DFT results

| formula | symmetry | case | functional | remark | log₁₀ solubility of Br (Br/host atomic ratio) at 100 °C | log₁₀ solubility of Br (Br/host atomic ratio) at 400 °C | log₁₀ solubility of Br (Br/host atomic ratio) at 800 °C |
|---|---|---|---|---|---|---|---|
| Al | Fm-3m | interstitial Br, under 1 bar of Br2, if no compound forms | DFT (r2SCAN) | not checked against measurements; the small cell strains the interstitial, raising its energy | -70.9 | -41.3 | -27.6 |